Calculated properties

Compound & Space group & Functional & Result \\
\hline
NiV2Te4 & C2/m, no. 12 & r2SCAN & Ni 3d PDOS at EF (states/eV/Ni atom) 0.51; V 3d PDOS at EF (states/eV/V atom) 0.44; Te 5s PDOS at EF (states/eV/Te atom) 0.009; Te 5p PDOS at EF (states/eV/Te atom) 0.14 \\
Ag4HfTe4 & I-42m, no. 121 & r²SCAN+rVV10 & electron density-of-states effective mass 1.7 m_e; 300 K effective density of conduction-band states NC 5.5e+19 cm^-3; energy difference between the first and second conduction bands 0.08 eV; effective mass of a hole (m*h) 1.2 m_e; density-of-states mass md* for holes 2.8 m_e; 300 K effective density of valence-band states NV 1.2e+20 cm^-3 \\
LaYCo2Si4 & Pm, no. 6 & r2SCAN & shortest Co–Si bond length 2.25 Å; shortest Y–Si bond length 2.92 Å; shortest La–Si bond length 3.00 Å \\
CsSnAs & C2/m, no. 12 & r²SCAN+rVV10 & mean atoms-in-molecules (AIM) charge on Cs 0.70 e; mean atoms-in-molecules (AIM) charge on Sn 0.35 e; mean atoms-in-molecules (AIM) charge on As -1.05 e \\
Li3CdF6 & R3, no. 146 & r2SCAN & saturation magnetization 0.11 T; spin polarization at the Fermi level -100 % \\
FeNi5Al2 & Pbam, no. 55 & r2SCAN & iron site moment 2.91 μB; aluminum site moment -0.04 μB \\
K2CaVCl6 & Fm-3m, no. 225 & r²SCAN+U+rVV10 shifted to the HSE06 gap & photon energy at which the direct absorption coefficient reaches 10 μm⁻¹ 5.36 eV; coefficient of direct absorption for 589 nm light 0.00 per μm; ideal solar cell efficiency η (thickness L = 0.5 μm, direct absorption) 0.0 % \\
Ti(AsO4)F & C2/c & r2SCAN & Pugh's ratio B/G 1.33; P-wave velocity VP 5.85 km/s; transverse elastic wave velocity vt 3.58 km/s; average acoustic velocity 3.96 km/s; θD 503 K; minimum lattice thermal conductivity 1.3 W/mK \\
Ti4IrZn3 & P4/mmm & r2SCAN & log-log slope of magnetic moment versus volume 6.27; bulk modulus 144 GPa \\
TiNbInC & P-6m2, no. 187 & r2SCAN & magnitude of the Nb quadrupole coupling constant 33.7 MHz; highest-frequency Nb NQR line 5.61 MHz; electric field gradient Vzz at C 0.11 ×10²¹ V/m²; η of the EFG at C 0.00 \\
CaCu2Zn10 & Fmmm, no. 69 & r2SCAN & compression modulus 89 GPa \\
Pt5ZnAs & P4/mmm & r2SCAN & compression modulus 215 GPa \\
Ac2IrBr & R-3m, no. 166 & r²SCAN+rVV10 & reflectivity for light of wavelength 450 nm 30 %; reflectivity for light of wavelength 550 nm 30 %; reflectivity for light of wavelength 633 nm 27 %; reflectivity for light of wavelength 650 nm 28 % \\
SrEuMgWO6 & F-43m, no. 216 & r2SCAN & mean atoms-in-molecules (AIM) charge on Sr 1.64 e; mean atoms-in-molecules (AIM) charge on Eu 1.70 e; mean atoms-in-molecules (AIM) charge on Mg 1.76 e; mean atoms-in-molecules (AIM) charge on W 3.09 e; mean atoms-in-molecules (AIM) charge on O -1.36 e \\
KBS4O12Cl4 & Cc, no. 9 & r2SCAN & E_form -1.35 eV/atom \\
Y2WCoSi2C & Cm & r2SCAN & real part ε1 of the complex permittivity for 633 nm light 7.0; optical dielectric constant (imaginary part, 633 nm) 18 \\